Calculations on SrAg4F12 (Im-3m) with r2SCAN yield a lightness in the CIE L*a*b* color space of 90, a CIELAB red-green coordinate a* of -6, a CIELAB b* of 27 and a CIELAB chroma C* of 28. With r2SCAN, we obtain for Ca3NiAu (C2/m) a lightness in the CIE L*a*b* color space of 80, a CIELAB red-green coordinate a* of 0.00, a CIELAB b* of 5 and a CIELAB chroma C* of 5. Calculations on Sc2Fe3Cu (P63/mmc) with r2SCAN yield a lightness in the CIE L*a*b* color space of 78, a CIELAB red-green coordinate a* of 2, a CIELAB b* of 0.00 and a CIELAB chroma C* of 2. Calculations on LaYPt4 (F-43m) with r2SCAN yield a lightness in the CIE L*a*b* color space of 82, a CIELAB red-green coordinate a* of -2, a CIELAB b* of 6 and a CIELAB chroma C* of 7. With r2SCAN, we obtain for SrPdAu2Ge (Imm2, No. 44) a lightness in the CIE L*a*b* color space of 80, a CIELAB red-green coordinate a* of -3, a CIELAB b* of 8 and a CIELAB chroma C* of 8. With r2SCAN, we obtain for ScAgAuIn (F-43m, No. 216) a lightness in the CIE L*a*b* color space of 78, a CIELAB red-green coordinate a* of 3, a CIELAB b* of 7 and a CIELAB chroma C* of 8. Calculations on Ti4Nb4Mo3 (C2/m, No. 12) with r2SCAN yield a lightness in the CIE L*a*b* color space of 80, a CIELAB red-green coordinate a* of 2, a CIELAB b* of 2 and a CIELAB chroma C* of 3. With r2SCAN, we obtain for Sc2HfNiIr2Al3 (Amm2, No. 38) a lightness in the CIE L*a*b* color space of 77, a CIELAB red-green coordinate a* of -1, a CIELAB b* of -3 and a CIELAB chroma C* of 4.